At the DFT (PBEsol) level, Ba2SiGeO6 (P21) shows a formation energy referenced to the P212121 phases of BaGeO3 and BaSiO3 of 3.951 meV/atom and a reciprocal of the direction-averaged inverse hole effective mass of 4.969 mₑ.